{"formula": "a regular Al-Sn bond near the interface of amorphous Al2O3 on SnO(001)", "case": "0.7 Å into the SnO from interface 1, total charge 0, reaction: Al-Sn + NH3 → Al-NH2 + H-Sn", "xc": "r²SCAN+rVV10", "remark": "one path at one site in one model; may include a change elsewhere in the stack; not checked against measurements", "energy of the initial state relative to the neutral site alone and NH3 in the gas [eV]": -0.56, "energy of the transition state relative to the neutral site alone and NH3 in the gas [eV]": 2.27, "energy of the final state relative to the neutral site alone and NH3 in the gas [eV]": 0.63}
{"formula": "O vacancy near the SiO2/4H-SiC interface on the polar basal-plane faces", "case": "3.5 Å into the amorphous SiO2 from interface 1, the Si face, (0001), of 4H-SiC against SiO2, total charge 0, reaction: Si-Si + NH3 → Si-NH2 + H-Si", "xc": "r2SCAN meta-GGA", "remark": "one path at one site in one model; the bonds that change differ from those named; not checked against measurements", "energy of the initial state relative to the neutral site alone and NH3 in the gas [eV]": -0.62, "energy of the final state relative to the neutral site alone and NH3 in the gas [eV]": -1.04}